DFT results

KCrZrS4 (Pm, #6) by r2SCAN → Neel temperature 44 K, mean field temperature 117 K, Curie Weiss temperature 53 K, magnon bandwidth 38 meV, fastest magnon speed 5.1 km/s
KMoCl6 (C2/c, #15) by r2SCAN+U+rVV10 → Neel temperature 3.0 K, mean field temperature 4.3 K, Curie Weiss temperature 0.92 K, magnon bandwidth 3.5 meV, fastest magnon speed 0.95 km/s, slowest magnon speed 0.39 km/s